Simulation summary

Formula & System & Method & Remark & Result \\
\hline
rock-salt SrO with 4 Be for Sr in 16 formula units & one quasi-random cell, stress-free, space group P1 & r2SCAN+rVV10 & not checked against measurements & computed bandgap 3.90 eV \\
polar Pca2₁ phase of HfO₂ with 6.25 cat.% La and compensating vacancies on 1.56% of O sites & (111) film at 0% biaxial strain, one quasi-random Hf30La2O63 cell, uniform polarization reversal with oxygen crossing the cation planes, through Pbcm & HSE06 on r2SCAN+rVV10 geometries & - & computed bandgap (at the transition state) 5.02 eV \\
antipolar orthorhombic (Pbca) ZrO2 with N on 1.56% of the anion sites and F on 1.56% of the anion sites & stress-free, Zr32O62NF cell & HSE06 on r2SCAN+rVV10 geometries & not checked against measurements & computed bandgap (counting any defect levels) 4.92 eV \\
Ho-doped orthorhombic Pbcn HfO₂ with 6.25% of cation sites doped and charge-compensating O vacancies on 1.56% of O sites & stress-free, one quasi-random Hf30Ho2O63 cell & DFT (PBEsol) & not checked against measurements; 4f levels left out & computed bandgap (counting any defect levels) 3.54 eV \\
ZrO₂:Sc,Cl (antipolar Pbca, Sc = 3.12% of cations, Cl = 1.56% of anions) & stress-free, one quasi-random Zr31ScO63Cl cell & HSE06 on r2SCAN+rVV10 geometries & not checked against measurements & computed bandgap (counting any defect levels) 5.42 eV \\
a parallel bilayer of MgCl2 in AbC AbC stacking & sites lettered from the bottom, anions in capitals & HSE06 on r2SCAN+rVV10 geometries & not checked against measurements; the conduction edge is a shallow state that may depend on the vacuum's width & computed bandgap 7.34 eV \\
wurtzite GaN with Cr on 4.17% of the cation sites & stress-free, one quasi-random Ga46Cr2N48 cell & hybrid DFT (HSE06) & this method missed its lab check & computed bandgap (counting any defect levels) 1.96 eV \\
La/K co-doped perovskite SrZrO₃ (1 La_Sr + 1 K_Sr per 8 f.u.) & lowest arrangement found, stress-free, space group Pm & DD-PBE0 on r2SCAN+rVV10 geometries & not checked against measurements & computed bandgap 5.79 eV \\
(Mg, W)-codoped w-GaN with Mg on 25% and W on 8.33% of cation sites & stress-free, one quasi-random Ga32Mg12W4N48 cell, uniform polarization reversal through the layered hexagonal structure & HSE06 on r2SCAN+rVV10 geometries & - & computed bandgap (at the transition state) 0.93 eV \\
layered hexagonal AlN alloyed with Ca and Sn (8.33% and 8.33% of the cation sublattice, respectively), flat layers imposed & stress-free, one quasi-random Al40Ca4Sn4N48 cell & r2SCAN+rVV10 & the same calculation in HSE06 missed its lab check & computed bandgap (counting any defect levels) 2.41 eV \\
ZB Al₀.₇₅Sc₀.₂₅N:Ca,O (4.17% of cations replaced by Ca, 4.17% of anions by O) & stress-free, one quasi-random Al34Sc12Ca2N46O2 cell & DFT (LDA) & the same calculation in HSE06 missed its lab check & computed bandgap (counting any defect levels) 2.45 eV \\
(Ca, Hf)-codoped w-GaN with Ca on 8.33% and Hf on 8.33% of cation sites & (0001) film at -2% biaxial strain, one quasi-random Ga40Ca4Hf4N48 cell, uniform polarization reversal through the layered hexagonal structure & HSE06 on r2SCAN+rVV10 geometries & - & computed bandgap (at the transition state) 2.81 eV \\
AlN (wurtzite), Fe content 8.33% of cation sites & stress-free, one quasi-random Al44Fe4N48 cell, lowest unconstrained path found for polarization reversal in 48 formula units & HSE06 on r2SCAN+rVV10 geometries & - & computed bandgap (at the transition state) 3.07 eV \\